Computed values

| Compound | Symmetry | Case | Theory | Theoretical band gap Eg [eV] | experiment |
|---|---|---|---|---|---|
| Ga1 Ni2 Y1 | - | (112̄0)-oriented film, around 12 Å in thickness, indices relative to the ordered structure's axes, outermost Ga exchanged for In | HSE06 | 0.00 | - |
| Ta4Se3S3 | Pm | - | WC | 0.00 | - |
| Al2 In2 N1 P3 | Amm2, #38 | - | mBEEF | 0.00 | - |
| Ca1 Ga2 Ge1 | P4/mmm, #123 | - | PBEsol | 0.00 | - |
| Cr1 Na1 Se2 | R3m, #160 | (112̄0) slab, 5.6-Å-thick slab | HSE06 | 0.00 | - |
| Cu2 Si2 Zr1 | Fmmm, #69 | - | optPBE-vdW | 0.00 | - |
| Ba1 I1 O6 Rh1 | P312, #149 | (112̄0) slab, 10.5-Å-thick slab | HSE06 | 2.37 | - |
| FeCoSi | P-62m | (10-10) surface, 20.3 Å film | r²SCAN | 0.00 | - |
| Mo1 Se1 Te1 | P6₃mc, #186 | two-dimensional structure, 2 layers thick | evGW0@r2SCAN | 1.20 | - |
| H4 Hf4 I4 Se1 Te3 | R3m, #160 | - | PBE0-1/3 | 3.16 | - |
| SrLaNiO4 | I4mm | (100) surface, 3.8 Å film | HSE06 | 1.25 | - |
| La2 Sb2 Y1 | P4/mbm, #127 | - | revTPSS | 0.00 | - |
| Hf2 S4 Se2 Sn1 | Cm, #8 | two-dimensional structure, 2 layers thick | sX-LDA | 1.04 | - |
| Ca3 Se4 Sn1 | - | (110)-oriented film, approx. thickness: 12 Å, orientation: {100} (parent cubic basis) | HISS | 1.88 | - |
| HfTiMoCu | P4mm | (110) surface, 6.9 Å film | r²SCAN | 0.00 | - |
| ScNi3Ga2 | P63/mmc | (10-10) surface, 10.5 Å film | SCAN+rVV10 | 0.00 | - |
| Ge1 Si1 Sr1 Zn2 | I4mm, #107 | - | r2SCAN+SOC | 0.00 | - |
| MnRh2Sb | I4/mmm | (100) surface, 4.1 Å film | r²SCAN | 0.00 | - |
| NbS2 | Cm | - | vdW-DF2 | 0.00 | NbS2 (phase not stated): band gap = 0 eV (a metal, no gap) |
| Cu2 Si2 Y1 | - | (100)-oriented film, ≈8-Å-thick layer | HISS | 0.00 | - |
| As1 Ge1 Ru2 Sr1 | I4mm, #107 | - | r2SCAN+rVV10 | 0.00 | - |
| Mn1 Rh2 Sc1 | Fm3̄m, #225 | - | PBEsol | 0.00 | - |
| MgPd2Cu | Fm-3m | (110) surface, 8.6 Å film | r²SCAN | 0.00 | - |
| Ta3 Te4 | P6₃/m, #176 | (0001) slab, 7.1-Å-thick slab | HISS | 0.00 | - |
| Nb4 O5 | P4₂/nmc, #137 | (001) slab, 7.2-Å-thick slab | PBEsol+DMFT | 0.00 | - |
| La2 P1 Se1 | C2/c, #15 | - | HISS | 0.00 | - |
| Ru5 W1 | - | (101̄0)-oriented film, ~8 Å thick ({11-20} of the parent hexagonal lattice) | PBEsol+DMFT | 0.00 | - |
| Cd3 S1 Se1 Te1 | Imm2, #44 | (100) slab, 6.5-Å-thick slab | PBEsol | 1.24 | - |
| Au2 Nb1 V3 | Amm2, #38 | - | optB88-vdW | 0.00 | - |
| rock-salt AgCl | Fm-3m | (001) surface, 16.3 Å film | PBE0@PBE | 3.24 | bulk AgCl (Fm-3m): band gap = 3.2 eV (indirect) |
| Ti8Ir2Ga | C2/m | (110) surface, 4.1 Å film | HSE06 | 0.00 | - |
| MgPd6Ga8 | R-3 | (10-11) surface, 11.8 Å film | HSE06 | 0.00 | - |